DFT results

Q: What does r2SCAN+rVV10 give for the (110) surface of Co2PdAl3 (P4/mmm) (5.9 Å film)?
A: The net magnetic moment μ is 0.29 μB per atom.

Q: What does DFT (r2SCAN) give for intermetallic VFe2Pt9 (P4/mmm, No. 123)?
A: The net magnetic moment μ is 0.94 μB per atom.

Task: estimate the HSE03 result for the hafnium chromium nitride Hf4CrN4 (I4/m, No. 87).
Answer: net magnetic moment μ 0.21 μB per atom

Task: estimate the DFT (PBEsol) result for the (100) surface of V4Fe4Ir5 (I4/m) (4.7 Å film) (remark: doubtful).
Answer: net magnetic moment μ 0.46 μB per atom

Q: What does rMS-RPBEl give for the europium copper gold germanide EuCuAuGe2 (F222, No. 22)?
A: The net magnetic moment μ is 1.36 μB per atom.

Q: What does DFT (r2SCAN) give for Mn4Fe7RhSi4 (P-43m) (remark: doubtful)?
A: The net magnetic moment μ is 0.81 μB per atom.

Q: What does hybrid DFT (HSE06) give for a (001)-oriented slab of manganese silicide MnSi2 (roughly 15 Å in thickness, outermost Si sites occupied by Sn)?
A: The net magnetic moment μ is 0.54 μB per atom.

Q: What does DFT (PBEsol) give for the (100) face of scandium manganese silicide ScMnSi (P4/nmm, No. 129) (9.4-Å-thick slab)?
A: The net magnetic moment μ is 0.64 μB per atom.

Task: estimate the DFT (r2SCAN) result for the (110) surface of PtPd4Ni4 (I4/mmm) (11.3 Å film).
Answer: net magnetic moment μ 0.59 μB per atom

Q: What does DFT (r2SCAN) give for the (100) surface of PrCo2Si2 (I4/mmm) (3.9 Å film)?
A: The net magnetic moment μ is 0.22 μB per atom.

Task: estimate the hybrid DFT (HSE06) result for Rb2LiDyBr6 (P4/mmm).
Answer: net magnetic moment μ 0.50 μB per atom

Q: What does DFT (r2SCAN) give for MnZnCr3AlSe8 (R3m, No. 160)?
A: The net magnetic moment μ is 1.00 μB per atom.

Q: What does WC give for the (110) face of calcium ruthenium rhodium oxide Ca2RuRhO6 (C2/m, No. 12) (11.9-Å-thick slab)?
A: The net magnetic moment μ is 0.03 μB per atom.

Task: estimate the HSE12 result for intermetallic MnNi3Zn2(10-10) surface (P-3m1, No. 164) (3.5-Å-thick slab).
Answer: net magnetic moment μ 0.96 μB per atom

Q: What does DFT (PBEsol) give for Ta2VFe3 (P63/mmc)?
A: The net magnetic moment μ is 0.37 μB per atom.

Task: estimate the DFT (r2SCAN) result for intermetallic FeCoPt6Cu8 (P-1, No. 2).
Answer: net magnetic moment μ 0.34 μB per atom